DFT results

Within r2SCAN+rVV10, MeOH adsorbed on amorphous SiO2 with 4.1 F per nm² (associative (non-dissociative) adsorption at 0.69 nm⁻²) (remark: one small patch, and a learned potential made the glass; the surface is metastable, as it has a lower form) is found to have a shortest H-bond length, O-H···O, measured from the adsorbate's H to the acceptor O of 2.13 Å, a largest adsorption-induced change in C-O bond length of 0.005 Å, a largest adsorption-induced change in O-H bond length of 0.003 Å and a largest adsorption-induced change in C-H bond length of -0.002 Å.